First-principles data

We ran PET-OMat-S (machine-learned potential) on cubic PdPtFe6 [Fm-3m, no. 225] and found that its formation energy is -0.01 eV per atom.
When rhombohedral Al2In3N4Sb [R3m, no. 160] is calculated with DFT-r2SCAN, the density of states within about 0.2 eV of the Fermi level is 0.093 states/eV per atom.
When LaCoSn [P4/nmm] is calculated with DFT (LDA), the elastic constant C13 is 44.51 GPa, the elastic constant C33 is 115.3 GPa, the elastic constant C44 is 5.27 GPa, the largest spin moment on one atom is 0.561 μB, the magnetocrystalline anisotropy (positive for an easy axis) is 0.012 meV/atom and the magnetocrystalline anisotropy per volume (positive for an easy axis) is 0.087 MJ/m³.
We ran DFT (LDA) on tetragonal IrBa2O4 [I4/mmm, no. 139] and found that its volume is 14.6 Å³ per atom.
When rhombohedral ordered SnS0.2Te0.8 [R-3m, no. 166] (+1% biaxial strain in the (10-10) plane) is calculated with GAM, the energy relative to the unstrained cell is -5.227 meV/atom and the mean in-plane stress, positive in tension is 0.234 GPa.
We ran DFT-r2SCAN on trigonal PbCa2O3 [P-3m1, no. 164] and found that its elastic Debye temperature is 432.6 K.
We ran DFT-HSE06 on orthorhombic Al3InPAs3 [Pmm2, no. 25] and found that its lattice constant a is 4.046 Å, its lattice constant b is 4.046 Å, its lattice constant c is 11.47 Å, its density is 3.993 g/cm³, its mean distance to the nearest neighbour is 2.456 Å and its shortest distance from In to its first shell of neighbours is 2.599 Å.
We ran MACE-MPA-0 (machine-learned potential) on Rb4TeSSe4 [Cm] (+2.4% biaxial strain in the (100) plane) and found that its energy relative to the unstrained cell is 2.446 meV/atom and its mean in-plane stress, positive in tension is 0.422 GPa.
We ran DFT-PBEsol on tetragonal Zn2RuTi3 [P4/mmm, no. 123] (remark: without LO-TO splitting) and found that its highest zone-center phonon is 309 cm⁻¹.
When Ta3Pd [Cmmm] (at 4 GPa) is calculated with EAM (force field) (remark: doubtful: it relaxed to a cell whose proportions differ from the given one's by over 8%), the volume is 17.3 Å³ per atom.
When monoclinic PtPd2C2 [C2, no. 5] (-4.5% biaxial strain in the (010) plane) is calculated with LAK, the density of states within about 0.2 eV of the Fermi level is 0.369 states/eV per atom.
When monoclinic C28H14O6 [P21/c, no. 14] (at 4 GPa) is calculated with DFT (LDA), the electron effective mass is 1.75 electron masses.